DFT results

## SF6(ads) on clean Ni(111), intact molecule, surface coverage 1.20 nm^-2
r2SCAN+rVV10 results
remark: at best metastable, as a reacted form is lower in r2SCAN+rVV10
min. nonbonded d(F···Ni), F in adsorbate, Ni in surface: 3.04 Å
largest Δr(S–F) upon adsorption: 0.006 Å